Simulation summary

Task: estimate the DFT (r2SCAN) result for tetragonal YCo4Sn2Ge4 (space group I-42m).
Answer: electrons per atom (filled shells, Sn 5p) 2.6, band centre from the Fermi level (filled shells, Sn 5p) -4.24 eV, electrons per atom (filled shells, Ge 4s) 1.5, band centre from the Fermi level (filled shells, Ge 4s) -9.23 eV, electrons per atom (filled shells, Ge 4p) 2.8 and band centre from the Fermi level (filled shells, Ge 4p) -3.92 eV

Q: What does DFT (r2SCAN) give for monoclinic Ba3Y2Cu2PtO10 (space group C2/m)?
A: The electron density of states mass is 22 m_e, the effective density of conduction states at 300 K is 2.6e+21 per cm³, the distance to the next conduction band of its spin is 1.15 eV, the hole mass is 6.7 m_e, the hole density of states mass is 5.8 m_e and the effective density of valence states at 300 K is 3.5e+20 per cm³.

Q: What does DFT (r2SCAN) give for trigonal CaMgAu2Al2 (space group P-3m1)?
A: The states at the Fermi level per eV per atom of its element (Ca 3d) is 0.37, the states at the Fermi level per eV per atom of its element (Au 5d) is 0.065 and the states at the Fermi level per eV per atom of its element (Al 3p) is 0.52.

Q: What does r2SCAN+U give for cubic LaNiO3 (space group Pm-3m)?
A: The electrons per atom (filled shells, La 5d) is 1.1, the band centre from the Fermi level (filled shells, La 5d) is -3.31 eV, the electrons per atom (filled shells, La 4f) is 0.2, the band centre from the Fermi level (filled shells, La 4f) is -2.34 eV, the electrons per atom (filled shells, Ni 3d) is 8.0 and the band centre from the Fermi level (filled shells, Ni 3d) is -3.93 eV.

Q: What does r2SCAN+U give for monoclinic CaBiMnO5 (space group P2_1/c)?
A: The formation energy is -1.95 eV per atom.

Task: estimate the DFT (r2SCAN) result for Gd3TaO7 (space group Cmcm).
Answer: energy above hull 14 meV/atom, cohesive energy 7.25 eV/atom, density 8.53 g/cm³ and formation energy with spin-orbit coupling -3.616 eV/atom

Task: estimate the r2SCAN+rVV10 shifted to the HSE06 gap result for C5H7N11O6 (space group P-1).
Answer: onset of direct absorption at 1 per μm 3.12 eV, calculated onset above band gap 0.18 eV, onset of direct absorption at 10 per μm 4.51 eV, direct absorption at 589 nm 0.00 per μm and efficiency of an ideal solar cell 0.5 μm thick by direct absorption 3.0 %

Task: estimate the r2SCAN+U+rVV10 result for monoclinic NaMn2InBr6 (space group C2/c).
Answer: quadrupole coupling size (Mn) 19.0 MHz, highest NQR line (Mn) 5.33 MHz, field gradient Vzz (In) -2.15 ×10²¹ V/m², field gradient's asymmetry (In) 0.89, quadrupole coupling size (In) 40.1 MHz and highest NQR line (In) 6.24 MHz

Q: What does DFT (r2SCAN) give for tetragonal SrCa2SnO (space group P4/mmm)?
A: The elastic constant (C11) is 106 GPa, the elastic constant (C12) is 36.9 GPa, the elastic constant (C13) is 23.7 GPa, the elastic constant (C33) is 123 GPa, the elastic constant (C44) is 44.9 GPa and the elastic constant (C66) is 61.3 GPa.

Q: What does DFT (r2SCAN) give for rhombohedral Hf2WCr3 (space group R-3m)?
A: The resistivity times mean free path along worst axis is 17.7 ×10⁻¹⁶ Ω m² and the spin polarisation of current is 4 %.

Q: What does DFT (r2SCAN) give for CaNi4Sn2 (space group I4/mcm)?
A: The states at the Fermi level is 0.57 per eV per atom.

Q: What does DFT (r2SCAN) give for tetragonal BaAg4Al4 (space group P4_2/nmc)?
A: The width of hyperbolic range is 0.00 eV and the mean interband ε2 from 800 to 2500 nm is 39.

Task: estimate the DFT (r2SCAN) result for orthorhombic LiCaTa2O6F (space group Imma).
Answer: quadrupole coupling size (Ca) 2.25 MHz, highest NQR line (Ca) 0.480 MHz, field gradient Vzz (F) -0.54 ×10²¹ V/m² and field gradient's asymmetry (F) 0.94

Q: What does r2SCAN+U+rVV10 give for KCuMn2Br8 (space group P-3)?
A: The mean Bader basin volume (K) is 23.9 Å³, the mean Bader basin volume (Cu) is 10.9 Å³, the mean Bader basin volume (Mn) is 14.4 Å³ and the mean Bader basin volume (Br) is 34.6 Å³.

Q: What does r2SCAN+rVV10 give for cubic CsYbBr3 (space group Pm-3m)?
A: The elastic constant (C11) is 60.4 GPa, the elastic constant (C12) is 8.1 GPa and the elastic constant (C44) is 9.7 GPa.

Q: What does DFT (r2SCAN) give for monoclinic Fe2Co (space group C2/m)?
A: The field gradient Vzz (Co) is -1.43 ×10²¹ V/m², the field gradient's asymmetry (Co) is 0.24, the quadrupole coupling size (Co) is 14.5 MHz and the highest NQR line (Co) is 3.09 MHz.